DFT results

CrTiSiC₃ (P3m1, #156) (using the WTiSiC₃ cell parameters) was studied in DFT (r2SCAN) (remark: without LO-TO splitting), where its highest Γ-point phonon frequency equals 716 cm-1.